With r2SCAN, we obtain for trigonal Li2Fe3Al3Zr2Ti2O18 in No. 150 a magnetic moment per atom of 0.00 μ_B/atom.
Calculations on tetragonal manganese aluminum in No. 141 with r2SCAN yield a magnetic moment per atom of 1.50 μ_B/atom.
Calculations on Mn5O8 in C2/m with HSE06 yield a magnetic moment per atom of 0.00 μ_B/atom.
Calculations on hexagonal Lu2Fe9B in No. 191 with r2SCAN yield a magnetic moment per atom of 1.68 μ_B/atom.
Calculations on triclinic Y2Cr3S12 in No. 2 with r2SCAN yield a magnetic moment per atom of 0.00 μ_B/atom.
Calculations on rhombohedral In(NO2)3 in No. 148 with r2SCAN yield a magnetic moment per atom of 0.00 μ_B/atom.
With r2SCAN+rVV10, we obtain for monoclinic AuSbO2 in No. 14 a magnetic moment per atom of 0.00 μ_B/atom.
With r2SCAN+rVV10, we obtain for NdPd3H4 in P21212 (remark: 4f moments left out) a magnetic moment per atom of 0.00 μ_B/atom.